rev-vdW-DF2 predicts that MoF adsorbed on Mo(321) precovered with 5.4 F per nm² (1.11 nm² cell) (remark: the layer rearranges into a higher form than its reference, and a lower one may exist) has a net QTAIM charge on the adsorbate of -0.12 e, a work function change upon adsorption, ΔΦ of 0.24 eV and a wavenumber of the stiffest harmonic adsorbate mode of 626 1/cm. PBE0-D3(BJ)//ωB97X-D3(BJ) gives the gas-phase abstraction CuCl + H → Cu + HCl (remark: the same calculation in ωB97M-V missed its lab check on transition metals' reaction enthalpies) an enthalpy of reaction at 298 K of -70.1 kJ/mol. r2SCAN+rVV10//rev-vdW-DF2 predicts that Ti(CH3CH(CH3)O)4 adsorbed on Si-terminated C49-TiSi2(021) (axes a < c < b) (remark: the same calculation in rev-vdW-DF2 missed its lab check) has a surface binding energy of the adsorbate, Eb (negative if bound) of -2.12 eV and a formation energy referenced to solid Ti and gas-phase CH4, H2O and H2 of 2.96 eV. LAK on r2SCAN geometries predicts that an O atom (bonded to 2 In and 2 Zn at 1.95 to 2.19 Å) in amorphous multicomponent oxide with In, Ga and Zn cations in a mole ratio of 3:2:1 (quenched, defect-free, sample ID 1) (remark: such values missed their lab check; a learned potential made the glass) has a C_Q(¹⁷O) of 1.51 MHz. B2GP-PLYP-D3(BJ)//ωB97X-D3(BJ) predicts that the gas-phase dissociative electron attachment e⁻ + InMe(nPr) → InMe + nPr⁻ (remark: not checked against measurements) has a thermodynamic threshold (T = 0 K) of 1.00 eV. PBE0-D3(BJ) predicts that the gas-phase reaction GeCl3(OEt) → GeCl3 + OEt has a Ge-O internuclear distance to the outgoing ligand in the undissociated reactant of 1.736 Å, a total Wiberg-Mayer bond order to the leaving ligand of 0.81, a relaxed force constant of the dissociating bond of 432 N/m, a Bader charge of the leaving ligand in the reactant of -0.57 e and an electronic bond dissociation energy without fragment relaxation of 362 kJ/mol. optB88-vdW//rev-vdW-DF2 predicts that the reaction HCOOH* → HCO* + OH* on Ru(0001) precovered with 1.3 PhEt per nm² (1.59 nm² cell, PhEt: ethylbenzene) (remark: the same calculation in rev-vdW-DF2 missed its lab check on clean surfaces' barriers; any barrier to entering the layer is left out) has an apparent activation barrier, referenced to the gas-phase reactant of -0.61 eV. transition-state theory on HSE06-D3(BJ)//r2SCAN+rVV10 gives the reaction O-H* + HfCp(NMe2)3 → O-Hf(C5H5)(NMe2)2* + HNMe2 (HfCp(NMe2)3 = (cyclopentadienyl)tris(dimethylamido)hafnium) at a full inhibitor layer of methanesulfonic acid (bound by MeSO3H + OH* → CH3SO3* + H2O; 4.2 per nm²) on amorphous HfO2 with 6.7 OH per nm² (1.19 nm² cell, gas at 10 Pa) (remark: not checked against measurements; a higher saddle may lie on the way; a product has no bond to the surface, and might desorb; a surface atom is drawn up, over an unknown barrier; an unconfirmed saddle; one patch of a glass that a learned potential made; with estimated vibrations) a lg(r_net / s⁻¹) per site, competing pathways excluded, T = 150 °C of -30.2, a lg(r_net / s⁻¹) per site, competing pathways excluded, T = 250 °C of -25.8 and a lg(r_net / s⁻¹) per site, competing pathways excluded, T = 350 °C of -22.8. BEEF-vdW on rescaled rev-vdW-DF2 geometries predicts that one F atom filling a single Co vacancy 4.3 Å beneath the Co/Si-terminated (100) facet of CoSi (remark: the same calculation in rev-vdW-DF2 missed its lab check on pure metals; the clean slab may be magnetic) has a substitution energy with F referenced to HF(g) − ½ H2(g) and Co to ferromagnetic bulk Co of 3.98 eV. HSE06-D3(BJ)//r2SCAN+rVV10 gives the reaction Ti* + WCl6(g) → [1 W in Ti's place, with 2 Cl adsorbed]* + TiCl4(g) at a top Ti atom (originally bonded to 5 O) on bare (110) surface of rutile TiO2 (lateral cell area of 1.15 nm²) (remark: not checked against measurements; sensitive to the slab's thickness) a ΔE_conv of -1.37 eV. HSE06 on r2SCAN geometries gives an O atom (bonded to 2 In and 2 Zn; 3.32 Å from the defect) at an O vacancy holding two H (charge +2; as one H on metal and a hydroxyl; the missing O was bonded to 1 In, 1 Ga and 2 Zn; nearest metals Ga at 1.8 Å, Zn at 2.1 Å, In at 2.3 Å, Zn at 2.5 Å and Zn at 3.3 Å) in a-InGaZnO4 cooled at a rate of 270 × 10¹² K/s (remark: such values missed their lab check; a learned potential made the glass) a C_Q(¹⁷O) of 2.53 MHz. LAK on r2SCAN geometries gives 4H-SiC (P63mc) with a substitutional As concentration of 3.0×10²¹/cm³ (6.25% of Si lattice sites) (neutral impurity under periodic boundary conditions, cubic-like (k) site surrounded by 4 C, site-symmetry group 3m, cell held at the undoped r2SCAN lattice, without spin-orbit coupling) (remark: the same calculation in HSE06 missed its lab check; another form is close in energy, and other methods may prefer it) an electron optical mass of 0.533 m₀ and a ħω_p of 2.80 eV. rev-vdW-DF2//r2SCAN+rVV10 gives the reaction C3H7Cl2Si* + H2O → C3H8Cl2OSi + H* at a full inhibitor layer of trichloro(propyl)silane (bound by Si(nPr)Cl3 + H* → SiC3H7Cl2* + HCl; 2.6 per nm²) on amorphous Si3N4 with surface densities of 4.3 NH2 and 4.3 NH per nm² (lateral cell area: 1.16 nm²) (remark: r2SCAN+rVV10 missed its lab check on layers' densities and losses; a higher saddle may lie on the way; its edge-sharing tetrahedra may be unusually reactive; one patch of a glass that a learned potential made; the slab has a lower form) an activation barrier from the adsorbed state of 1.11 eV and a ΔE‡ relative to the separated reactants of 0.80 eV. HSE06 gives Pt5CdP (P4/mmm) (r2SCAN structure) a resistivity–mean free path product for transport along a, constant-λ approximation of 16.3 ×10⁻¹⁶ Ω m², a ρ₀λ product along c (constant mean free path approximation) of 17.1 ×10⁻¹⁶ Ω m² and a ρ·λ (constant-MFP model, with ρ taken as 3/Tr σ) of 16.5 ×10⁻¹⁶ Ω m². a collision-limit estimate on ωB97M-V//PBE0-D3(BJ) gives the gas-phase reaction WF5(NiPr2) → WF5 + NiPr2 (remark: not checked against measurements; unsure, as CCSD(T) disagrees) a log10(k∞,max/s⁻¹) at 200 °C of -9.5, a log10(k∞,max/s⁻¹) at 300 °C of -4.2 and a log10(k∞,max/s⁻¹) at 400 °C of -0.5. r2SCAN+rVV10 gives polar orthorhombic (Pca21) ZrO2 with La on 6.25% of the cation sites and Ta on 6.25% of the cation sites (stress-free, one quasi-random Zr28La2Ta2O64 cell, uniform polarization reversal through the tetragonal structure) an anion switching displacement relative to the cations (mean) of 0.559 Å and a Z* of an anion averaged over its travel of -1.97 e. PBE0-D3(BJ) predicts that the gas-phase reaction AlMe2(SiH3) → AlMe2 + SiH3 (remark: not checked against measurements) has a bond dissociation energy at 298 K (as an enthalpy) of 284.2 kJ/mol and a ΔrS(298 K, 1 bar) of 131 J/(mol K). HSE06 gives O-site C with added F close to the a-Al2O3/a-InGaZnO4 interface (2.8 Å from interface 1 on the amorphous InGaZnO4 side) (remark: one site in one model; this method missed its lab check) an isotropic C-13 hyperfine coupling of the atom with the largest spin density, charge state +4 of 199.5 MHz. ωB97X-D3(BJ) gives gaseous CuClBr⁺ (singlet, rearranged, cation of: bromochlorocopper) a ZPVE of 0.046 eV. r2SCAN+rVV10 predicts that the reaction SiHCl3(g) + H* → SiHCl2* + HCl(g) (exchange with a surface group; the two bonds swap partners) at a surface Si atom at a step's edge on hydrogen-passivated silicon (001) 2×1 surface having SB steps without rebonded edge atoms (4.73 nm² slab cell) has a r(Si-Si), bond formed, in the product geometry of 2.36 Å. HSE06 at r2SCAN's lattice predicts that Al on Si's site next to interstitial H in Si2N2O (Cmc21) (charge 0, C1 symmetry, local vibrational mode: the 2nd highest of 2, mostly of atoms other than the defect's H, in a phonon gap) (remark: its lab check passed, but had no case like this; may lie within the host's longitudinal optical band) has a harmonic vibrational frequency of 824 1/cm. PBEsol (partly with r2SCAN force constants) + T-matrix and Boltzmann transport predicts that a lanthanum-for-silicon substitution in 4H-SiC (P6_3mc) (4H, Si(k) site, q = -1, free-carrier scattering neglected, directionally averaged) (remark: the same calculation in r2SCAN missed its lab check on dopants that give free carriers; the defect's scattering is probably a little low; from a small supercell, whose images affect the defect strongly) has a critical defect density nc for a 10% loss of lattice thermal conductivity (LTC) at 300 K of 1.5e+18 per cm³ and a critical defect density nc for a 50% loss of lattice thermal conductivity (LTC) at 300 K of 2.7e+19 per cm³. HSE06 on r2SCAN+rVV10 geometries predicts that the tetragonal (P42/nmc) phase of ZrO2 doped with Gd on 18.8% of cation sites, with 4.69% of the O sites vacant for charge compensation (stress-free, Zr26Gd6O61 SQS supercell, one configuration) (remark: not checked against measurements; nearer to cubic than to tetragonal; 4f levels left out) has a theoretical band-gap energy (counting any defect levels) of 5.40 eV. r²SCAN predicts that an interstitial Tl atom in amorphous hydrogenated silicon carbonitride, a-SiCN:H, containing 39 at.% H (defect charge +1, ensemble average over cells) (remark: the glass is a bond-switching model) has a Bader charge of thallium (Tl) at the beginning of the diffusion hop of 0.71 e, a net spin moment at the start of migration of 0 μ_B, a distance from Tl to its nearest atom at the start of migration of 2.65 Å and a deformation energy of the glass, initial site of the hop of 0.37 eV.